Calculated properties

DFT-HSE06 predicts that Ir on Zr's site in monoclinic ZrO2 in P21/c (charge +1, spin 1, about C1 symmetry, nucleus: Zr with 7 O at 2.04 to 2.39 Å, 3.37 Å from the atom with the most spin) (remark: the ground state is unsure) has a local spin population from Voronoi analysis of 0.003 electrons, a net s-electron spin within the atom's projector augmented-wave sphere of 0.002 electrons, a PAW-sphere p spin population of the atom of 0.001 electrons and a d-projected spin magnetization within the atom's PAW sphere of 0.001 electrons. DFT-HSE06 predicts that S on O's site next to Zr on Hf's site in monoclinic HfO2 in P21/c (charge +1, spin 1/2, on the O site with 3 Hf at a mean 2.08 Å, about C1 symmetry, nucleus: Hf with 6 O at 2.05 to 2.25 Å and 1 S at 2.43 Å, 2.43 Å from the atom with the most spin) (remark: this charge is never the stable one) has a local spin population from Voronoi analysis of 0.012 electrons, a PAW-sphere p spin population of the atom of 0.001 electrons and a d-projected spin magnetization within the atom's PAW sphere of 0.007 electrons. DFT-HSE06 gives B on Si's site next to interstitial F in zinc-blende SiGe in F-43m (an ordered alloy, charge -1, spin 1/2, about C3v symmetry, nucleus: Ge with 4 Si at 2.39 to 2.40 Å, 3.32 Å from the atom with the most spin, mean of 3 alike) (remark: this charge is never the stable one; probably depends on the cell's size) a local spin population from Voronoi analysis of 0.018 electrons, a net s-electron spin within the atom's projector augmented-wave sphere of 0.004 electrons, a PAW-sphere p spin population of the atom of -0.004 electrons and a d-projected spin magnetization within the atom's PAW sphere of 0.004 electrons. PBEsol on HSE06 geometries gives H at an interstitial site complexed with a P-site vacancy (H(i)–V(P)) in zincblende indium phosphide in F-43m, no. 216 (charge +1, spin 1/2, about Cs symmetry, nucleus: In with 4 P at 2.56 to 2.57 Å, 4.26 Å from the atom with the most spin) (remark: this charge is never the stable one) a local spin population from Voronoi analysis of 0.015 electrons. DFT-HSE06 gives F substituting for O complexed with Al substituting for Hf (F(O)–Al(Hf)) in ordered Hf0.5Zr0.5O2 in Pc, no. 7 (polar orthorhombic phase, Hf and Zr in alternate (001) planes, charge -1, spin 1/2, on the O site with 2 Hf and 1 Zr at a mean 2.11 Å, about C1 symmetry, nucleus: Zr with 7 O at 2.04 to 2.30 Å, 3.55 Å from the atom with the most spin) a local spin population from Voronoi analysis of 0.006 electrons, a net s-electron spin within the atom's projector augmented-wave sphere of 0.002 electrons and a d-projected spin magnetization within the atom's PAW sphere of 0.005 electrons. r2SCAN on HSE06 geometries predicts that Co substituting for B (Co(B)) in c-boron nitride (charge 0, spin 1, about Cs symmetry, nucleus: N with 3 B at 1.51 to 1.55 Å and 1 Co at 1.77 Å, 1.77 Å from the atom with the most spin) has a local spin population from Voronoi analysis of 0.043 electrons. DFT-HSE06 gives Fe substituting for Ga complexed with F substituting for N (Fe(Ga)–F(N)) in wurtzite gallium nitride (charge +1, spin 2, about Cs symmetry, nucleus: F with 3 Ga at 2.09 to 2.14 Å, part of the defect, 2.68 Å from the atom with the most spin) a local spin population from Voronoi analysis of -0.003 electrons and a net s-electron spin within the atom's projector augmented-wave sphere of -0.001 electrons. DFT-HSE06 predicts that Hf substituting for Si complexed with B substituting for Si (Hf(Si)–B(Si)) in β-silicon nitride (charge 0, spin 1/2, about Cs symmetry, nucleus: Si with 4 N at 1.69 to 1.76 Å, 1.76 Å from the atom with the most spin) has a local spin population from Voronoi analysis of 0.007 electrons, a net s-electron spin within the atom's projector augmented-wave sphere of -0.003 electrons, a PAW-sphere p spin population of the atom of -0.006 electrons and a d-projected spin magnetization within the atom's PAW sphere of 0.007 electrons. DFT-HSE06 predicts that a substitutional Co impurity (Co(Ge)) in alpha-germanium (at the measured lattice, charge -1, spin 1, about C3v symmetry, nucleus: Ge with 4 Ge at 2.45 to 2.46 Å, 6.14 Å from the atom with the most spin, mean of 3 alike) (remark: sensitive to the k-mesh) has a local spin population from Voronoi analysis of -0.001 electrons, a net s-electron spin within the atom's projector augmented-wave sphere of 0.001 electrons and a PAW-sphere p spin population of the atom of -0.002 electrons. DFT-HSE06 predicts that Ni substituting for Si (Ni(Si)) in zincblende silicon carbide (3C polytype, charge +1, spin 1/2, about C3v symmetry, nucleus: Si with 4 C at 1.87 to 1.91 Å, 3.08 Å from the atom with the most spin, mean of 6 alike) has a local spin population from Voronoi analysis of 0.000 electrons and a d-projected spin magnetization within the atom's PAW sphere of -0.001 electrons. DD-PBE0 on HSE06 geometries predicts that Zn substituting for Sn complexed with Nb substituting for Sn (Zn(Sn)–Nb(Sn)) in rutile tin dioxide in P42/mnm, no. 136 (charge 0, spin 1/2, about Cs symmetry, nucleus: Sn with 6 O at 2.01 to 2.08 Å, 4.7 Å from the atom with the most spin) has a local spin population from Voronoi analysis of 0.000 electrons. DD-PBE0 on HSE06 geometries predicts that Zr substituting for La complexed with Y substituting for La (Zr(La)–Y(La)) in hexagonal lanthana in P-3m1, no. 164 (charge 0, spin 1/2, about Cs symmetry, nucleus: La with 7 O at 2.37 to 2.97 Å, 3.62 Å from the atom with the most spin, mean of 2 alike) (remark: this charge is never the stable one) has a local spin population from Voronoi analysis of 0.060 electrons. r2SCAN on HSE06 geometries predicts that Tc on C's site in C in Fd-3m (charge 0, spin 1/2, about D2d symmetry, nucleus: C with 4 C at 1.52 to 1.54 Å, 5.06 Å from the atom with the most spin, mean of 4 alike) has a local spin population from Voronoi analysis of 0.002 electrons. DFT-HSE06 predicts that F on O's site next to Ti on Hf's site in HfSiO4 in I41/amd (charge 0, spin 1/2, about Cs symmetry, nucleus: Si with 4 O at 1.63 to 1.64 Å, 3.58 Å from the atom with the most spin) has a local spin population from Voronoi analysis of 0.001 electrons. DD-PBE0 on HSE06 geometries predicts that Sb substituting for Y (Sb(Y)) in bixbyite yttria (charge +1, spin 1/2, on the Y site with 6 O at a mean 2.28 Å, about C3 symmetry, nucleus: Y with 6 O at 2.24 to 2.33 Å, 4.01 Å from the atom with the most spin, mean of 3 alike) (remark: this charge is never the stable one) has a local spin population from Voronoi analysis of 0.003 electrons. r2SCAN on HSE06 geometries predicts that a Ga-site vacancy complexed with B substituting for Ga (V(Ga)–B(Ga)) in zincblende gallium arsenide in F-43m, no. 216 (charge -1, spin 1, about Cs symmetry, nucleus: Ga with 4 As at 2.44 to 2.50 Å, 4.32 Å from the atom with the most spin, mean of 2 alike) has a local spin population from Voronoi analysis of 0.008 electrons. DD-PBE0 on HSE06 geometries gives Mn on Ti's site in anatase TiO2 in I41/amd (charge +1, spin 2, about Cs symmetry, nucleus: Ti with 6 O at 1.91 to 1.99 Å, 3.0 Å from the atom with the most spin) (remark: a lower, rearranged state exists; a state with opposed spins is lower; the ground state is unsure) a local spin population from Voronoi analysis of 0.008 electrons. PBEsol on HSE06 geometries predicts that Zn substituting for Ga complexed with Cd substituting for Ga (Zn(Ga)–Cd(Ga)) in zincblende gallium phosphide in F-43m, no. 216 (charge -1, spin 1/2, about Cs symmetry, nucleus: Cd with 4 P at 2.48 to 2.55 Å, part of the defect, 2.55 Å from the atom with the most spin) has a local spin population from Voronoi analysis of 0.040 electrons. PBEsol on HSE06 geometries predicts that Ga substituting for Si complexed with As substituting for Si (Ga(Si)–As(Si)) in α-quartz silica (charge +1, spin 1/2, about C1 symmetry, nucleus: Si with 4 O at 1.59 to 1.70 Å, 1.7 Å from the atom with the most spin) (remark: HSE06, which gave the structure, may spread the hole too far) has a local spin population from Voronoi analysis of -0.009 electrons. r2SCAN on HSE06 geometries predicts that an O-site vacancy complexed with Hf substituting for Al (V(O)–Hf(Al)) in theta-aluminum oxide (charge 0, spin 1/2, on the Al site with 6 O at a mean 1.93 Å and the O site with 3 Al at a mean 1.79 Å, about Cs symmetry, nucleus: Hf with 5 O at 2.07 to 2.27 Å, part of the defect and with the most spin) has a local spin population from Voronoi analysis of 0.477 electrons. DFT-HSE06 gives Ti substituting for In complexed with N substituting for O (Ti(In)–N(O)) in bixbyite indium(III) oxide in Ia-3, no. 206 (charge +1, spin 1/2, on the In site with 6 O at a mean 2.19 Å, about C1 symmetry, nucleus: Ti with 5 O at 1.90 to 2.19 Å and 1 N at 2.02 Å, part of the defect, 2.02 Å from the atom with the most spin) (remark: this charge is never the stable one) a local spin population from Voronoi analysis of -0.029 electrons, a net s-electron spin within the atom's projector augmented-wave sphere of -0.002 electrons, a PAW-sphere p spin population of the atom of -0.003 electrons and a d-projected spin magnetization within the atom's PAW sphere of -0.029 electrons. PBEsol on HSE06 geometries gives Mn at an interstitial site complexed with a substitutional Ga impurity (Mn(i)–Ga(Si)) in diamond cubic silicon in Fd-3m, no. 227 (charge 0, spin 2, about Cs symmetry, nucleus: Ga with 4 Si at 2.34 to 2.47 Å and 1 Mn at 2.49 Å, part of the defect, 2.49 Å from the atom with the most spin) a local spin population from Voronoi analysis of 0.079 electrons.